Calculated properties

| Formula | Symmetry | Functional | Remark | Heat of formation [eV atom⁻¹] |
|---|---|---|---|---|
| rhombohedral LiLaNBr | R3m | GGA-PBEsol | - | -1.48 |
| tetragonal W<sub>2</sub>MoAl | P4<sub>2</sub>/mmc | HSE | doubtful: it includes the strain energy of another functional's geometry | -0.12 |
| orthorhombic Pt<sub>3</sub>SiGe | Cmcm | HSE | - | -0.68 |
| rhombohedral ordered MgS<sub>0.25</sub>Te<sub>0.75</sub> | R3m | AM05 | doubtful: it includes the strain energy of another functional's geometry | -0.89 |
| rhombohedral ScInS<sub>2</sub> | R3m | r²SCAN | - | -1.50 |
| orthorhombic Hf<sub>3</sub>NbC<sub>2</sub>N<sub>2</sub> | Cmmm | r²SCAN | - | -1.40 |
| orthorhombic KNaCa<sub>2</sub>Cl<sub>2</sub>Br<sub>4</sub> | Amm2 | r²SCAN | - | -2.35 |
| ThSe2Cl2 | C2/m | rVV10 | - | -1.73 |
| hexagonal FeCo<sub>5</sub> | P-62m | r²SCAN | - | 0.03 |
| trigonal MnHgSeTe | P3m1 | GGA-PBEsol | not the ground state | -0.08 |
| Sr6Si2N | Fm-3m | GGA-PBEsol | - | -0.39 |
| trigonal In<sub>2</sub>Al<sub>2</sub>AsSb<sub>3</sub> | P3m1 | GGA-PBEsol | - | -0.11 |
| monoclinic Na<sub>2</sub>AcScSe<sub>4</sub> | P2/m | GGA-PBEsol | - | -1.59 |
| monoclinic Ba<sub>2</sub>SrCu<sub>6</sub>Al<sub>3</sub> | C2/m | r2SCAN+D3(BJ)-ATM | - | -0.21 |
| tetragonal AgLiHgSiS<sub>4</sub> | I-4 | GGA-PBEsol | - | -0.63 |
| tetragonal ZrCuIn<sub>5</sub> | P4/mmm | mBEEF | doubtful: it includes the strain energy of another functional's geometry | -0.16 |